Computed values

formula, theory, remark, result
Zn (0001)/SrF2 (111) (fluorite structure) stack, r2SCAN+rVV10, this method failed a lab check: a work of adhesion's change between two substrates, W_sep 0.370 J/m²; work of adhesion (lesser of the work of separation and twice the metal surface energy) 0.372 J/m²; contact angle (CA) 111 degrees
LaSe (100) deposited on Au (100), r2SCAN+rVV10, -, W_sep 1.91 J/m²; shortest film–substrate distance 2.91 angstrom; contact potential across the interface -2.81 eV
Hf (0001) deposited on TiSi2 (001) (Fddd), r2SCAN+rVV10, -, W_sep 4.03 J/m²; shortest film–substrate distance 2.54 angstrom; contact potential across the interface 1.01 eV
ZrC (100) deposited on Nb5Ge3 (110), r2SCAN+rVV10, -, W_sep 2.81 J/m²; shortest film–substrate distance 2.14 angstrom; contact potential across the interface 0.186 eV
tetragonal GeO2 (110) deposited on t-HfO2 (100), r2SCAN+rVV10, -, W_sep 1.23 J/m²; shortest film–substrate distance 1.75 angstrom; interface dipole potential 1.88 eV
LaPt2 (111) deposited on NiTe2 (0001), r2SCAN+rVV10, -, W_sep 1.74 J/m²; shortest film–substrate distance 2.60 angstrom; contact potential across the interface -1.59 eV
"ThIr5 (10-10) deposited on SrMg2As2 (0001), coincidence cell 2", r2SCAN+rVV10, this method failed a lab check: work of separation, W_sep 1.76 J/m²
BaNbO3 (100) deposited on Ru (10-10), r2SCAN+rVV10, -, W_sep 3.19 J/m²; shortest film–substrate distance 2.12 angstrom; contact potential across the interface -2.28 eV
"cubic CuI (110) deposited on hexagonal MoTe2 (0001), coincidence cell 2", r2SCAN+rVV10, -, W_sep 0.200 J/m²; shortest film–substrate distance 3.87 angstrom; interface dipole potential -0.173 eV
LaOCl (001) deposited on TlSbTe2 (10-14), r2SCAN+rVV10, -, W_sep 0.266 J/m²; shortest film–substrate distance 3.40 angstrom; interface dipole potential -0.0418 eV
As2Te3 (100) deposited on MgB7 (001), r2SCAN+rVV10, -, W_sep 1.62 J/m²; shortest film–substrate distance 2.06 angstrom; interface dipole potential 0.280 eV
cubic ZnS (110) deposited on ZnTe (110), r2SCAN+rVV10, -, W_sep 0.166 J/m²; shortest film–substrate distance 3.53 angstrom; interface dipole potential 0.0315 eV
"V3Si (110) deposited on V3Ge (110), coincidence cell 3", r2SCAN+rVV10, -, W_sep 6.18 J/m²; shortest film–substrate distance 2.30 angstrom; contact potential across the interface 1.13 eV
P-3m1 Er2O2Se(0001) on P63mc ZnO(0001)A, r2SCAN+rVV10, -, W_sep 2.01 J/m²; shortest film–substrate distance 1.99 angstrom; interface dipole potential -1.05 eV
Y2BiO2 (001) deposited on InGa3N4 (010) [wurtzite (11-20)], r2SCAN+rVV10, this method failed a lab check: work of separation, W_sep 2.77 J/m²
Sb2S3 (100) deposited on Sb2Te3 (0001), r2SCAN+rVV10, -, W_sep 0.231 J/m²; shortest film–substrate distance 3.58 angstrom; interface dipole potential 0.0636 eV